DFT results

At the a learned potential, harmonic, on a structure that the potential relaxed and DFT didn't level, Cs$_{2}$CdGeI$_{6}$ (Fm$\bar{3}$m) (at: L) shows a MLIP-predicted lowest ω$_{opt}$(Γ) (< 0 if imaginary) of -17 cm-1, a maximum phonon frequency at Γ from a machine-learned interatomic potential (no NAC) of 136 cm-1, a lowest phonon frequency at cell-doubling wavevectors from a machine-learning potential (negative if imaginary) of -26 cm-1, a wavenumber of the largest imaginary mode from a machine-learned force field (written as negative, 0 if absent) of -26 cm-1, a highest phonon wavenumber calculated with a machine-learning force field of 155 cm-1 and a lowest phonon at L (negative if imaginary) by a learned potential of -26 cm⁻¹.
According to a learned potential, harmonic, on a structure that the potential relaxed and DFT didn't, La$_{2}$Gd$_{2}$Cu$_{2}$TiO$_{10}$ (P2$_{1}$/c) has a MLIP-predicted lowest ω$_{opt}$(Γ) (< 0 if imaginary) of -72 cm-1, a maximum phonon frequency at Γ from a machine-learned interatomic potential (no NAC) of 783 cm-1, a lowest phonon frequency at cell-doubling wavevectors from a machine-learning potential (negative if imaginary) of -71 cm-1, a wavenumber of the largest imaginary mode from a machine-learned force field (written as negative, 0 if absent) of -72 cm-1 and a highest phonon wavenumber calculated with a machine-learning force field of 785 cm-1.
According to a learned potential, harmonic, on a structure that the potential relaxed and DFT didn't, BNSO3F4 (P1) has a MLIP-predicted lowest ω$_{opt}$(Γ) (< 0 if imaginary) of 49 cm-1, a maximum phonon frequency at Γ from a machine-learned interatomic potential (no NAC) of 2402 cm-1, a lowest phonon frequency at cell-doubling wavevectors from a machine-learning potential (negative if imaginary) of 14 cm-1, a wavenumber of the largest imaginary mode from a machine-learned force field (written as negative, 0 if absent) of 0 cm-1, a highest phonon wavenumber calculated with a machine-learning force field of 2404 cm-1 and a MLIP-predicted mean phonon wavenumber of 461 cm-1.
At the a learned potential, harmonic, on a structure that the potential relaxed and DFT didn't level, Cu$_{2}$BeO$_{3}$ (Pmmn) shows a MLIP-predicted lowest ω$_{opt}$(Γ) (< 0 if imaginary) of -327 cm-1, a maximum phonon frequency at Γ from a machine-learned interatomic potential (no NAC) of 922 cm-1, a lowest phonon frequency at cell-doubling wavevectors from a machine-learning potential (negative if imaginary) of -326 cm-1, a wavenumber of the largest imaginary mode from a machine-learned force field (written as negative, 0 if absent) of -327 cm-1 and a highest phonon wavenumber calculated with a machine-learning force field of 922 cm-1.